CaGeO6Se (space group #149) by DFT (r2SCAN) => average volume per atom 12 Å³/atom
Ba4Se3Te (space group #47) by DFT (r2SCAN) => average volume per atom 39 Å³/atom